DFT results

Formula, Symmetry, System, Theory, Result
Sc3MnN, R-3c, -, WC, N(E) within ~0.4 eV of E_F 1.118 states/eV per atom; spin polarisation near the Fermi level -25.02 %; max. atomic spin moment m_s 3.295 μB
Nb4W2RuCu, R-3m, "Ta_W, 1 in 8", HSE06, N(E) within ~0.4 eV of E_F 0.423 states/eV per atom